Computed values

* baddeleyite-type HfO2, Ca substitutional on Hf, ground-state configuration in each charge state: DD-r2SCAN (remark: a doubtful state; not checked against measurements) relaxation volume in charge state 0 5.9 Å3, formation energy sensitivity to equibiaxial tensile strain in the (001) plane for the defect with charge 0, ∂E_form/∂ε -145 meV/%, dE_f/dε (uniaxial stress ∥ [100], tensile ε > 0, q = 0) -58 meV/%